Computed values

According to rev-vdW-DF2, the reaction Rh(PF3)2* + AlH3Cl* → RhH(PF3)2* + AlH2Cl* on Rh(111) (remark: this method puts whole depositions too far uphill; a bond is so stretched that an adsorbate may be little more than its pieces; a ligand is bound by another atom than usual) has an energy change of the surface reaction, each species adsorbed on its own of -0.14 eV.

At the r2SCAN+rVV10 level, the reaction PH3(g) → PH2* + H* (dissociative adsorption; PH2 goes to the Ga atom and H to the Ge atom) at the two atoms of one dimer (bare Ge and bare Ga) on 2×1 reconstruction of the clean Ge(001) surface (in-plane supercell area 2.56 nm²) (remark: not checked against measurements) shows an energy of reaction, from isolated reactants to product of -1.09 eV.

According to rev-vdW-DF2//r2SCAN+rVV10, the reaction O-H* + Hf(NMe2)4 → O-Hf(NMe2)3* + HNMe2 (Hf(NMe2)4 = tetrakis(dimethylamido)hafnium) at a full inhibitor layer of trimethoxy(propyl)silane (bound by Si(nPr)(OMe)3 + H* → SiC5H13O2* + CH4O; 2.8 per nm²) on a-SiO2 (4.1 OH/nm²) (in-plane cell area 1.45 nm²) (remark: not checked against measurements; one patch of a glass that a learned potential made; the slab has a lower form) has an overall reaction energy, separated reactants to separated products of 0.82 eV.

According to rev-vdW-DF2, the bond scission of adsorbed CH2N that gives CH2* and N* on cobalt (0001) (remark: not checked against measurements) has an energy change of the surface reaction, each species adsorbed on its own of 0.14 eV.

According to ωB97M-V//r2SCAN+rVV10, the etch step (*Si)SiCl3 + HCl(g) → *SiH + SiCl4(g) (HCl breaking the last Si-Si back bond; once the site has reacted with 2 HCl) on Si(111) with one H bonded to every outermost Si atom (1.15 nm² slab cell) (remark: not checked against measurements; other bonds change too; the product probably lies well above its usual form) has an overall reaction energy, separated reactants to separated products of -0.46 eV.

At the optB88-vdW//rev-vdW-DF2 level, the reaction SiHBr* → SiH* + Br* on W(110) (remark: not checked against measurements) shows an energy change of the surface reaction, each species adsorbed on its own of -1.02 eV.

At the optB88-vdW//r2SCAN+rVV10 level, the reaction O-H* + RuCp2 → O-Ru(C5H5)* + CpH (RuCp2 = bis(cyclopentadienyl)ruthenium) on amorphous HfO2 with 6.7 OH per nm² (1.19 nm² cell) (remark: not checked against measurements; one patch of a glass that a learned potential made) shows an E(adsorbed products) − E(separated reactants) of 0.10 eV, an overall reaction energy, separated reactants to separated products of 1.42 eV, a ΔE, separated reactants → separated products, annealed surface of 1.06 eV and an energy required to desorb the gaseous product of 1.31 eV.

At the r2SCAN+rVV10//rev-vdW-DF2 level, the reaction acac* → CH3C(O)CHC(CH2)O* + H* on Al/Co-terminated CoAl(110) (acac: acetylacetonate) (remark: not checked against measurements; the slab's lower magnetic state isn't used) shows an energy change of the surface reaction, each species adsorbed on its own of -0.32 eV.